monoclinic ordered Cd₀.₅Zn₀.₅WO₄ in P2, +1.5% biaxial strain parallel to (010); PET-OMat-S (machine-learned potential); strain energy per atom: 3.481 meV per atom; mean biaxial stress (tension positive): 2.954 GPa
monoclinic Bi₃SbTe₆ in Pm, uniaxially strained by +2.4% along [100]; PET-MAD-S 1.6+D3(BJ) (machine-learned potential); strain energy per atom: 2.247 meV per atom; applied uniaxial stress (σ > 0 for tension): 0.865 GPa
NaLiAg2In4S8 in C2, +4.5% biaxial strain in the (001) plane, other dimensions held; PBEsol+D3(BJ) (remark: doubtful: it includes the strain energy of another functional's geometry); strain energy per atom: 44.21 meV per atom
In5Ga2PAs6 in R3m, +1.5% biaxial strain in the (0001) plane, other dimensions held; GFN1-xTB (tight binding); strain energy per atom: 4.407 meV per atom; mean biaxial stress (tension positive): 1.742 GPa
BiSb₅Se₃Te₆, sheet, uniaxial Δa/a_0 = +1.5% at fixed transverse dimensions, with a the shortest lattice vector; CHGNet 0.3.0 (machine-learned potential); strain energy per atom: 0.333 meV per atom; uniaxial membrane stress (negative in compression): 0.227 N/m
Fe2Ni in P-3m1, +0.75% biaxial strain in the (10-10) plane; PET-OMat-S (machine-learned potential); strain energy per atom: 1.062 meV per atom; mean biaxial stress (tension positive): 1.947 GPa
tetragonal ordered Si₀.₅Ge₀.₅O₂ in I4₁md, uniaxially strained by +1% along [001]; rigid-ion Morse (force field); strain energy per atom: 1.209 meV per atom; applied uniaxial stress (σ > 0 for tension): 4.284 GPa
L10 AuCu, +1% biaxial strain parallel to (001); DFT (PBE) (remark: doubtful: the k-mesh, or the interpolation on it, may be too coarse); strain energy per atom: 0.909 meV per atom; mean biaxial stress (tension positive): 1.062 GPa
hcp Zn in P63/mmc, -1% uniaxial strain along [0001]; PET-OMat-S (machine-learned potential); strain energy per atom: 0.074 meV per atom; applied uniaxial stress (σ > 0 for tension): -0.131 GPa
monoclinic Ge₂Sb₂SeTe₄ in Cm, -4.5% biaxial strain in (010), no Poisson relaxation; DFT (PBEsol) (remark: doubtful); strain energy per atom: 40.73 meV per atom
monoclinic FeZnSSe in Cm, +1.6% biaxial strain parallel to (001); CHGNet 0.3.0 (machine-learned potential) (remark: doubtful); strain energy per atom: 1.398 meV per atom; mean biaxial stress (tension positive): 0.858 GPa
14H-silicon carbide, +3% biaxial strain parallel to (0001); Tersoff (force field); strain energy per atom: 32.16 meV per atom; mean biaxial stress (tension positive): 16.07 GPa
tetragonal ordered Ge₀.₂₅Si₀.₇₅ in P4̄m2, -4.5% biaxial strain parallel to (001); DFT (r2SCAN); strain energy per atom: 50.08 meV per atom; mean biaxial stress (tension positive): -9.031 GPa
rorisite (CaFCl) in P4/nmm, +1.2% biaxial strain parallel to (100); DFT (PBE); strain energy per atom: 1.215 meV per atom; mean biaxial stress (tension positive): 0.934 GPa
hexagonal RbPb₂PBr₂ in P6̄m2, +2% biaxial strain in (0001), no Poisson relaxation; RPBE; strain energy per atom: 4.520 meV per atom; mean biaxial stress (tension positive): 0.964 GPa
C54 TiSi2 in Fddd, +1.5% uniaxial strain along [010]; SevenNet-0 (machine-learned potential); strain energy per atom: 1.308 meV per atom; applied uniaxial stress (σ > 0 for tension): 1.998 GPa
IrNiGe2 in Pmn21, -1% biaxial strain in the (001) plane; PET-OMat-S (machine-learned potential); strain energy per atom: 2.217 meV per atom; mean biaxial stress (tension positive): -2.358 GPa
ScGaN2 in P3m1, +2% biaxial strain in the (11-20) plane; DFT (PBE); strain energy per atom: 7.688 meV per atom; mean biaxial stress (tension positive): 4.805 GPa
B1 calcium sulfide, uniaxially strained by +1% along [001]; revPBE; strain energy per atom: 0.719 meV per atom; applied uniaxial stress (σ > 0 for tension): 0.966 GPa
tetragonal NiAgCu₂ in I4̄m2, uniaxially strained by +2.4% along [110]; EAM (force field); strain energy per atom: 1.002 meV per atom; applied uniaxial stress (σ > 0 for tension): 0.832 GPa
ZrPtS₂Se₂, sheet, in-plane strain: -0.75%, biaxial; PET-OMat-S (machine-learned potential); strain energy per atom: 0.978 meV per atom; average in-plane stress σ_2D (+ tensile, − compressive): -0.567 N/m
PtNi3Si4 in Pm, +0.5% biaxial strain in the (001) plane; GFN1-xTB (tight binding) (remark: doubtful: it relaxed to a cell whose proportions differ from the given one's by over 8%); strain energy per atom: 0.163 meV per atom; mean biaxial stress (tension positive): 0.501 GPa
MnFePd3Ni3 in P-4m2, -2.4% biaxial strain in the (100) plane, other dimensions held; DFT (PBEsol) (remark: doubtful); strain energy per atom: 21.23 meV per atom
BO₂N, sheet, uniaxial strain ε_yy = +0.5%, y in-plane and ⊥ shortest lattice vector; DFT (PBEsol); strain energy per atom: 0.057 meV per atom; uniaxial membrane stress (negative in compression): 0.677 N/m
hexagonal ScAuSi in P6̄m2, -1% biaxial strain parallel to (0001); DFT (r2SCAN); strain energy per atom: 3.691 meV per atom; mean biaxial stress (tension positive): -3.321 GPa
hexagonal In₃V₃N₈ in P6̄, -1.6% biaxial strain parallel to (0001); PET-OMat-S+D3(BJ) (machine-learned potential); strain energy per atom: 4.191 meV per atom; mean biaxial stress (tension positive): -2.888 GPa
trigonal TiMo₃CN₃ in P3m1, -2.25% biaxial strain in (112̄0), no Poisson relaxation; SevenNet-0 (machine-learned potential); strain energy per atom: 25.56 meV per atom; mean biaxial stress (tension positive): -18.45 GPa
MgNiZn in Imma, -0.75% uniaxial strain along [100]; SevenNet-l3i5 (machine-learned potential); strain energy per atom: 0.257 meV per atom; applied uniaxial stress (σ > 0 for tension): -0.756 GPa
orthorhombic TiTaCo₂Al₈ in Imm2, +3% biaxial strain in (001), no Poisson relaxation; PET-OMat-S (machine-learned potential); strain energy per atom: 22.29 meV per atom; mean biaxial stress (tension positive): 7.502 GPa
As2Se3 in C2/m, +2% uniaxial strain along [001], other dimensions held; PBE+D3(BJ); strain energy per atom: 1.529 meV per atom; applied uniaxial stress (σ > 0 for tension): 1.108 GPa
trigonal ordered Mg₀.₂₅Zn₀.₇₅O in P3m1, uniaxially strained by +1% along [0001]; rigid-ion Morse (force field); strain energy per atom: 0.325 meV per atom; applied uniaxial stress (σ > 0 for tension): 0.915 GPa
InAl3As4 in Amm2, -1.5% biaxial strain in the (010) plane; DFT (PBEsol); strain energy per atom: 4.653 meV per atom; mean biaxial stress (tension positive): -2.055 GPa